[hybrid DFT (HSE06)] Ca2S2Se2Zr [I4/mmm], under 1 GPa pressure: calculated electronic band gap = 0.53 eV
[DFT-PBEsol] Zr2Ti2CrN5 [Cm], spins up-up-down: total magnetic moment per atom = 0.07 Bohr magnetons per atom
[DFT (r2SCAN)] In3N7Sc4 [I4/mmm], -1% (001) biaxial strain: lattice strain Δd/d0 of the (001) planes = 0.807 %
[DFT-PBEsol] Y2AuMg [Fm-3m]: elastic modulus C44 = 34.24 GPa, Poisson's ratio (Hill) = 0.330, longitudinal wave velocity of the polycrystalline aggregate = 3.838 km s⁻¹, S-wave velocity of the polycrystalline material = 1.933 km s⁻¹, elastic-constant Debye temperature TD = 224.3 K
[rev-vdW-DF2] ClGaS [P2_1/m]: ΔE (vs. R3m phase) = 24.75 meV atom⁻¹
[DFT-PBEsol] NO3Sr2Ta [Immm], under 4 GPa pressure: hole effective mass mh* harmonically averaged over directions = 0.328 mₑ
[DFT-PBEsol] Cu4ScYZr6 [I4mm]: density of states within about 0.4 eV of the Fermi energy = 0.874 states/eV per atom
[hybrid DFT (HSE06)] Fr2H4Ni [I4/mmm]: calculated electronic band gap = 2.51 eV
[hybrid DFT (HSE06)] Ir2PbS6 [P-31m]: formation energy per atom = -0.19 eV/atom
[DFT (LDA)] C11b niobium disilicide, +6.75% shear deformation between [100] and [001]: density of states within about 0.2 eV of the Fermi energy = 0.336 states/eV per atom, ⟨vF⟩ = 6.422 10⁵ m/s, energy difference ΔE with respect to the unstrained lattice = 37.87 meV atom⁻¹, stress in shear = 12.66 GPa
[GFN1-xTB (tight binding)] C3Ge7Si4 [R3m], +0.8% (0001) biaxial strain: calculated electronic band gap = 0.00 eV
[DFT-PBEsol] Co6Pd [C2/m]: calculated electronic band gap = 0.00 eV
[DFT-PBEsol] NbSn [I4/mmm], +0.8% uniaxial strain along [001]: density of states within about 0.2 eV of the Fermi energy = 0.764 states/eV per atom, ⟨vF⟩ = 3.626 10⁵ m/s, energy difference ΔE with respect to the unstrained lattice = 0.684 meV atom⁻¹, uniaxial stress σ (positive in tension) = 1.376 GPa
[HSEsol] Co2Fe9Ni [P4/mmm]: density of states within about 0.4 eV of the Fermi energy = 0.294 states/eV per atom, electron spin polarization in an energy window around EF = -28.85 %, largest single-site spin moment (m_max) = 3.082 μ_B
[r2SCANh] C4H5NO3 [P212121]: calculated electronic band gap = 5.55 eV
[MACE-MPA-0 (machine-learned potential)] B6CrV2 [P6/mmm]: bulk modulus B = 313 GPa
[SCAN] F6FePt [R-3]: total magnetic moment per atom = 0.50 Bohr magnetons per atom
[hybrid DFT (HSE06)] AsCsH4 [C2] (remark: doubtful: it includes the strain energy of another functional's geometry): formation energy per atom = 0.01 eV/atom
[DFT (LDA)] Br3In2P3Si2, atomically thin sheet (remark: doubtful): electron affinity (EA) = 4.32 eV
[SCAN+rVV10] tin tetrahydride (SnH4) [I-43m]: electron effective mass = 0.88 mₑ
[DFT (r2SCAN)] Mn4P3 [C2/m], on the lattice of Mn4As3: total magnetic moment per atom = 2.27 Bohr magnetons per atom
[r2SCAN+D3(BJ)] C8H9NTe [P-1]: average volume per atom = 10.8 Å³/atom
[rev-vdW-DF2] MnS4Sn [P2/m], without spin polarization: density of states within about 0.4 eV of the Fermi energy = 0.960 states/eV per atom, E − EFM (FM-initialized reference) = 766.5 meV per Mn atom
[DFT-PBEsol] Cd12V [Im-3]: density of states within about 0.4 eV of the Fermi energy = 0.479 states/eV per atom, electron spin polarization in an energy window around EF = 13.74 %, largest single-site spin moment (m_max) = 2.198 μ_B
[SevenNet-l3i5 (machine-learned potential)] GeSc2Se2Te2 [R-3m]: elastic modulus C44 = 3.09 GPa, Poisson's ratio (Hill) = 0.280, longitudinal wave velocity of the polycrystalline aggregate = 2.229 km s⁻¹, S-wave velocity of the polycrystalline material = 1.232 km s⁻¹, elastic-constant Debye temperature TD = 131.9 K
[DFT (r2SCAN)] CaO4SrTi [Cmcm], using the SrCaGeO4 cell parameters (remark: doubtful): electron effective mass = 0.60 mₑ
[DFT-PBEsol] monoclinic double perovskite CrO6SbSr2 [C2/m], spin spiral with a rotation angle of 120°: calculated electronic band gap = 0.58 eV
[hybrid DFT (HSE06)] AlCuIrZr [P-43m] (remark: doubtful: it includes the strain energy of another functional's geometry): formation energy per atom = -0.70 eV/atom
[DFT-PBEsol] Li3OPSe3 [Cm]: formation energy per atom = -1.14 eV/atom
[DFT (r2SCAN)] Hg2Te5Zn3 [R3m]: electron effective mass = 0.05 mₑ
[PET-OMat-S (machine-learned potential)] CuGaPd2 [P4/mmm], +1.6% (001) biaxial strain (remark: without LO-TO splitting): ω_max(Γ) = 210 1/cm
[EAM (force field)] Co2FeAl [Fm-3m], +2.4% biaxial strain in the (110) plane, other dimensions held: energy difference ΔE with respect to the unstrained lattice = 15.51 meV atom⁻¹, average in-plane stress (tensile positive) = 7.593 GPa